crystal; space group; system; functional; remark; result
SiGe (F-43m) with Tl on 3.12% of the Si sites (7.3×10²⁰ cm⁻³); -; ordered alloy, periodic array of neutral dopants, at the undoped r2SCAN lattice, no spin-orbit coupling; TASK on r2SCAN geometries; not checked against measurements; "depth of E_F below the valence-band edge for rigid undoped-host bands with the same hole count 0.329 eV; rigid-band density of states at the Fermi level of the undoped host at the same hole concentration 3.6e+21 per eV per cm³"
inward diffusion of O at the Co/Si-terminated CoSi(100) surface; -; 1.3 O atoms/nm², from its most stable site on the surface to that up to 2.15 Å deep; rev-vdW-DF2 + harmonic transition-state theory; not checked against measurements; "log₁₀(k/s⁻¹) at 200 °C -19.6; log₁₀(k/s⁻¹) at 300 °C -14.0; log₁₀(k/s⁻¹) at 400 °C -10.0"
isolated neutral Co–Ir atom pair; -; pair energy minus the sum of the isolated-atom energies, lowest state found; scalar-relativistic ωB97M-V; not checked against measurements; "interaction potential at an internuclear distance of 0.35 Å 7425.3 eV; interaction potential at an internuclear distance of 0.4 Å 5015.1 eV; interaction potential at an internuclear distance of 0.45 Å 3507.3 eV; interaction potential at an internuclear distance of 0.5 Å 2520.1 eV; interaction potential at an internuclear distance of 0.6 Å 1348.9 eV; interaction potential at an internuclear distance of 0.7 Å 730.1 eV"
gallium phosphide; -; P on the Ga site, most stable geometry for each charge state; hybrid DFT (HSE06); not checked against measurements; "(2+/1+) CTL above the VBM 1.10 eV; pressure dependence of the (+2/+1) level above E_V, d(E_T − E_V)/dP 13 meV/GPa; linear pressure coefficient of E_CBM − ε(+2/+1) -33 meV/GPa"
aluminum; Fm-3m; cleavage through a sheet of Mn on Al sites in the (111) plane, 1 Mn per 4 primitive in-plane unit cells (planar density 3.63 × 10¹⁴ cm⁻²), electrically neutral cell, fracture plane between layers initially 2.30 Å apart; DFT (r2SCAN); -; "rigid-body separation energy E_sep at a crack opening of 0.25 Å 0.162 J/m^2; rigid-body separation energy E_sep at a crack opening of 0.45 Å 0.427 J/m^2; rigid-body separation energy E_sep at a crack opening of 0.51 Å 0.514 J/m^2; rigid-body separation energy E_sep at a crack opening of 0.65 Å 0.714 J/m^2; rigid-body separation energy E_sep at a crack opening of 0.9 Å 1.029 J/m^2; rigid-body separation energy E_sep at a crack opening of 1.4 Å 1.463 J/m^2"
w-AlN:In with In at 25% of cation sites, filling adjacent (0001) cation layers successively; -; Al36In12N48 supercell, zero stress; DFT (r2SCAN); -; "ε_11^S (static, ⊥ c) 8.99; low-frequency dielectric constant for E ∥ c, clamped cell 9.78"
clean (0001) facet of Ru; -; "HfI4 adsorbed on a full inhibitor layer of acetylacetone (enol) (bound by Hacac → C5H7O2* + ½ H2; 2.5 per nm²), less one molecule per cell,, A = 1.57 nm² per cell"; r2SCAN+rVV10; -; "d(I_ads–Ru_surf), shortest 2.67 Å; shortest distance from the molecule's Hf to an inhibitor's O 2.06 Å; z-position of the precursor Hf relative to the top heavy atom of the undisturbed layer 1.3 Å; sum of the Bader net atomic charges over the adsorbed molecule 0.18 e"
Br_Ir in Ir(100) (site depth 3.8 Å); -; -; r2SCAN+rVV10 on rescaled rev-vdW-DF2 geometries; "the same calculation in rev-vdW-DF2 missed its lab check on pure metals; the real surface reconstructs, unlike this one"; ΔE for host + HBr(g) → host with Br replacing one Ir + ½ H2(g) + Ir(s) 5.24 eV
AlN; P63mc; cleavage through a sheet of In on Al sites in the (10-10) plane, wurtzite structure, 1.62 In per nm² or 1 per 4 primitive cells of the plane, neutral cell, cut between atomic planes 1.79 Å apart, with Al and N outermost on both sides, with In on the relaxed surface after cleaving; DFT (r2SCAN); "may depend on the slab's thickness; may be a surface state"; energy to raise an electron from the highest filled state to the vacuum level at the face with In 5.56 eV
a-InGaZnO (In:Ga:Zn = 3:2:1); -; O atom (bonded to 1 In, 1 Ga and 1 Zn at 1.84 to 2.00 Å), quenched, defect-free, sample ID 1; LAK on r2SCAN geometries; "such values missed their lab check; a learned potential made the glass"; NQCC C_Q for ¹⁷O 5.05 MHz
model 2 of the SiO2/Si(001) interface; -; "added Cl atom (unbonded; 0.7 Å into the amorphous SiO2 from the interface) at a regular Si-Si bond with added Cl (charge -1; 1.1 Å into the Si from the interface) in a stack"; HSE06 ΔSCF; "atoms' shifts narrowly missed their lab check; one small model of the interface; the passivant doesn't stay bonded at the defect"; binding energy of the chlorine 2p3/2 core level with respect to the top of the silicon valence band, calibrated on one measured line 195.93 eV
a Si dangling bond (backed by two Si and one O) near the interface of Al2O3/SiO2 on Si(001); -; 0.5 Å into the Si from interface 4, the lower (001) face of Si against SiO2; hybrid DFT (HSE06); "one site in one model; one charge is only metastable; this method failed its lab check"; "vertical CTL (-1 → 0) referenced to the Si VBM 0.72 eV; E_relax after vertical transition (-1 → 0) 0.57 eV; offset ΔQ of the potential energy minima in the configuration coordinate diagram, 0/-1 3.5 amu^½ Å"
molybdenum phosphide; P-6m2; free-standing 1.11 nm thick (0001) film, 7-atomic-layer slab, Mo termination on both surfaces, ordered H overlayer adsorbed on the upper one at a coverage of 5.5 atoms/nm², 300 K, current ∥ [11-20]; PBEsol on rescaled r2SCAN geometries; not checked against measurements; "ballistic conductance per unit width 8.67 G₀/nm; area-specific ballistic conductance G_bal/A 0.607 ×10¹⁵ S/m²; specific ballistic conductance (G/A) divided by its bulk value 0.967; relative conductivity σ/σ_bulk (constant-τ approximation, same τ for both) 0.425; ballistic conductance ratio G/G_clean (same crystallographic direction) 0.891"
ionizing electron–molecule collision e + C(OH) → OH + C⁺ + 2e in the gas phase; -; -; B2GP-PLYP-D3(BJ)//ωB97X-D3(BJ); not checked against measurements; thermochemical threshold E_th(0 K) 16.77 eV
CH3N on Al/Co-terminated CoAl(110); -; -; RPBE//rev-vdW-DF2; the same calculation in rev-vdW-DF2 missed its lab check; formation energy relative to CH4(g), NH3(g) and H2(g) 1.08 eV
amorphous InGaZnO4 (cooled at 270 K/ps); -; "O atom (bonded to 3 In; 3.35 Å from the defect) at an O vacancy (charge +2; the missing O was bonded to 1 In and 2 Zn; nearest metals Zn at 2.6 Å, Zn at 2.7 Å, In at 3.1 Å, Zn at 3.5 Å and Ga at 3.6 Å)"; DFT (r2SCAN); "such values missed their lab check; a learned potential made the glass; includes a lasting rearrangement of the glass"; "NQCC C_Q for ¹⁷O 5.66 MHz; asymmetry η_Q of the quadrupole coupling tensor 0.58"
wurtzite GaN with Sc on 41.7% of the cation sites, with the dopants filling adjacent basal planes in turn; -; stress-free, Ga28Sc20N48 cell, uniform polarization reversal through the layered hexagonal structure; DFT (PBEsol); not checked against measurements; "activation barrier for ferroelectric switching 138.5 meV per formula unit; relative energy of the reversed state (initial state = 0, dopants not redistributed) -1.5 meV per formula unit"
hexagonal vanadium disilicide; -; -; RPBE//rev-vdW-DF2; -; harmonic formation enthalpy at 298 K -0.453 eV/atom
SiCl4 on hydroxylated wurtzite ZnO(0001) (5.6 bridging OH/nm²); -; adsorbed without dissociation, 0.92/nm²; RPA+rSE@PBEsol//r2SCAN+rVV10; "not checked against measurements; the slab has an unscreened polarization field; at best metastable, as a reacted form is lower in r2SCAN+rVV10; a bond of the surface opens"; adsorption energy, negative when adsorption is favourable -1.66 eV
gas-phase oxidative addition Ir(MeCp) + CH4 → IrH(MeCp)(CH3); -; -; ωB97M-V//ωB97X-D3(BJ); "this method missed its lab check on activation energies; a lower saddle may exist; one step's saddle wasn't found in DFT; strong spin-orbit coupling is left out"; 298 K enthalpy of the transition structure for elementary step 2 of 2 on the singlet PES relative to infinitely separated reactants -47.6 kJ/mol
GaN(0001)–Al2SiO5 interface structure; -; "O atom (bonded to 1 Si at 1.59 Å and 1 Al at 1.74 Å with an angle of 117°; 5.3 Å into the amorphous Al2SiO5 from the interface at the N face (000-1) of GaN) in a stack"; r2SCAN ΔSCF on HSE06 geometries; "atoms' shifts narrowly missed their lab check; one small model of the interface"; oxygen 1s binding energy minus its average over the interior of the amorphous Al2SiO5 layer -0.94 eV
methylated amorphous SiO2 (a model of SiOCH), with 2.8 Si-CH3 and 1.4 OH per nm²; -; (cyclopentadienyl)tris(dimethylamido)hafnium adsorbed, 1.45 nm² cell; transition-state theory on HSE06-D3(BJ)//r2SCAN+rVV10; "not checked against measurements; one patch of a glass that a learned potential made; the slab may have a lower form"; "Arrhenius activation energy for molecular desorption (250 °C) 1.00 eV; log10[k_des,mol (s⁻¹)] at 150 °C 7.7; log10[k_des,mol (s⁻¹)] at 250 °C 10.0; log10[k_des,mol (s⁻¹)] at 350 °C 11.5; log10[k_des,mol (s⁻¹)] at 450 °C 12.6"
wurtzite AlN with Mg on 6.25% of the cation sites and W on 2.08% of the cation sites; -; stress-free, one quasi-random Al44Mg3WN48 cell; DFT (LDA); -; √(C_33^D/ρ) 10.08 km s⁻¹
gas-phase dissociation Si(OH)3(OEt) → Si(OH)3 + OEt; -; -; PBE0-D3(BJ)//ωB97X-D3(BJ); "not checked against measurements; a structure keeps a stray imaginary mode"; D_0 4.98 eV